DFT results

Q: What does r2SCAN+rVV10 give for the reaction O-H* + (O)2HfCl2* → (O)3HfCl* + HCl (later ligand exchange; following O-H* + HfCl4 → O-HfCl3* + HCl and then O-H* + O-HfCl3* → (O)2HfCl2* + HCl; the grafted Hf is bonded to two O and one OH of the surface) on α-phase Al2O3(0001) surface after hydroxylation, with an areal density of bridging OH of 15.3 nm⁻² (1.37 nm² slab cell) (remark: may be largely strain)?
A: The product-state bond length of the newly formed Hf–O bond is 2.07 Å.